Crystal & Space group & Case & Theory & Remark & Semilocal ionisation potential IP = E_vac − EV [eV] & Semi-local DFT electron affinity (EA) [eV] \\
\hline
ordered Mg0.125Zn0.875O(10-10) slab & P3m1, #156 & - & r²SCAN & - & 6.28 & 4.75 \\
CaGe2O5(001) slab & Cmce, #64 & - & r2SCAN+rVV10 & the crystal distorts in a learned potential & 6.47 & 3.30 \\
BaGaH5 (barium gallium hydride) & Pmn21, #31 & (001) surface plane, atoms: as cut & r²SCAN & - & 6.85 & 3.26 \\
ordered HgI1.75Br0.25(001) slab & P-1, #2 & - & r2SCAN+rVV10 & - & 6.28 & 4.85 \\
stannite Cu2ZnGeS4(102) slab & - & - & r2SCAN+rVV10 & - & 5.39 & 4.43 \\
CuMnCl3 (copper manganese chloride) & R-3, #148 & (0001) surface plane & r2SCAN+U+rVV10 & - & 5.90 & 3.12 \\
AlAsO3(101) slab & Pnma, #62 & - & r2SCAN+rVV10 & - & 6.28 & 2.40 \\
Mg2GaPN4(010) slab & Pc, #7 & against: CdTe & r2SCAN+rVV10 & - & 5.31 & 1.32 \\